According to B3LYP-D4/C-PCM with no outer waters, aqueous [Pb(H3SiO4)2(H2O)2] (distorted seesaw, singlet, ligand bound by 2 O, protonated at O ×6; ligand, in any protonation state: silicate) has a shortest Pb–O(ligand) bond length of 2.261 Å, a longest bond length from Pb to the ligand's O of 2.306 Å, a shortest Pb–OH2 bond length of 2.632 Å and a longest Pb–OH2 bond length of 2.826 Å.